Task: estimate the DFT (PBE) result for hexagonal tantalum vanadium nitride Ta2VN3 (space group P-6) (-1.5% biaxial strain in the (0001) plane).
Answer: E(ε) − E(0) 10.55 meV per atom and half-trace of the in-plane stress tensor (compression negative) -10.17 GPa

Task: estimate the SevenNet-l3i5+D3(BJ) (machine-learned potential) result for tetragonal lead hafnium zirconium oxide Pb2HfZrO6 (space group P4mm) (+1.6% biaxial strain in the (110) plane, other dimensions held).
Answer: E(ε) − E(0) 6.865 meV per atom and half-trace of the in-plane stress tensor (compression negative) 4.455 GPa

Task: estimate the PBE+D3 result for orthorhombic magnesium germanium nitride (space group Pna21) (+2% biaxial strain in the (100) plane).
Answer: E(ε) − E(0) 8.082 meV per atom and half-trace of the in-plane stress tensor (compression negative) 5.216 GPa

Task: estimate the SevenNet-l3i5 (machine-learned potential) result for tetragonal chromium niobate (space group I-4m2) (+1% biaxial strain in the (110) plane).
Answer: E(ε) − E(0) 1.252 meV per atom and half-trace of the in-plane stress tensor (compression negative) 1.612 GPa

Task: estimate the DFT (PBE) result for orthorhombic ruthenium vanadium tungsten oxide RuV2WO10 (space group Pmn21) (+3% biaxial strain in the (001) plane).
Answer: E(ε) − E(0) 11.55 meV per atom and half-trace of the in-plane stress tensor (compression negative) 3.835 GPa

Q: What does DFT (PBEsol) give for trigonal hafnium niobium nitride Hf2NbN3 (space group P-3m1) (+1.5% uniaxial strain along [0001]) (remark: doubtful)?
A: The E(ε) − E(0) is 2.527 meV per atom.

Q: What does DFT (LDA) give for hexagonal ordered W0.25Mo0.75Se2 (space group P-6m2) (+3% shear strain between [0001] and [11-20])?
A: The E(ε) − E(0) is 1.250 meV per atom and the shear stress τ is 0.687 GPa.

Task: estimate the DFT (r2SCAN) result for 4H-silicon carbide (+1.2% biaxial strain in the (0001) plane).
Answer: E(ε) − E(0) 5.579 meV per atom and half-trace of the in-plane stress tensor (compression negative) 7.080 GPa

Q: What does rigid-ion Morse (force field) give for trigonal ordered Ge0.5Si0.5O2 (space group P321) (+2% biaxial strain in the (0001) plane, other dimensions held)?
A: The E(ε) − E(0) is 6.907 meV per atom and the half-trace of the in-plane stress tensor (compression negative) is 2.854 GPa.

Task: estimate the DFT (PBEsol) result for monoclinic Cu2AuAgLa4Se8 (space group P2) (-3% uniaxial strain along [010]).
Answer: E(ε) − E(0) 2.910 meV per atom and stress along the uniaxial loading direction (positive for tension) -1.372 GPa

Task: estimate the MACE-MPA-0 (machine-learned potential) result for an isolated sheet of GeSSe (+1% biaxial strain in its plane).
Answer: E(ε) − E(0) 2.062 meV per atom and average in-plane stress (tensile positive) 0.898 N/m

Q: What does r2SCAN+D3(BJ) give for trigonal ordered MoS1.25Se0.75 (space group P3m1) (-1% biaxial strain in the (0001) plane)?
A: The E(ε) − E(0) is 3.179 meV per atom and the half-trace of the in-plane stress tensor (compression negative) is -2.752 GPa.

Task: estimate the DFT (LDA) result for an isolated sheet of PtSSe (+3% biaxial strain in its plane).
Answer: E(ε) − E(0) 20.70 meV per atom and average in-plane stress (tensile positive) 2.920 N/m

Task: estimate the PET-OMat-S (machine-learned potential) result for rhombohedral cobalt aluminide (space group R-3m) (-1% biaxial strain in the (0001) plane).
Answer: E(ε) − E(0) 2.334 meV per atom and half-trace of the in-plane stress tensor (compression negative) -2.959 GPa

Q: What does GFN1-xTB (tight binding) give for Ga6AlN7 (space group C2/m) (+1% biaxial strain in the (100) plane, other dimensions held) (remark: doubtful: it relaxed to a cell whose proportions differ from the given one's by over 8%)?
A: The E(ε) − E(0) is 1.748 meV per atom and the half-trace of the in-plane stress tensor (compression negative) is 2.399 GPa.

Task: estimate the CHGNet 0.3.0 (machine-learned potential) result for orthorhombic Fe-Co compound FeCo3 (space group Pmm2) (+1% biaxial strain in the (001) plane, other dimensions held).
Answer: E(ε) − E(0) 1.513 meV per atom and half-trace of the in-plane stress tensor (compression negative) 2.103 GPa